delafossite CuAlO2 (space group #166), Ir substituting for Cu (IrCu), 1 in 16 by r²SCAN → unit-cell parameter a 2.844 Å, c-axis lattice parameter 17.04 Å, mean dopant–neighbour distance over the 2 closest atoms 1.974 Å, relative change in mean atomic volume 0.544 %